We ran PBEsol on Ni on Si's site in 4H-SiC (space group P63mc) (4H polytype, hexagonal (h) Si site, charge -1, 3 unpaired electrons) (remark: its small supercell probably lowers the symmetry; from a small supercell, whose images affect the defect strongly) and found that its distance between Ni and its 3 nearest C neighbours is 1.96 Å, its force constant k of the Ni–C stretch (3 nearest C atoms) is 6.7 eV/Å², its Ni–C distance (4th nearest C atom) is 1.97 Å and its Ni–C stretching force constant for the 4th nearest C atom is 6.4 eV/Å².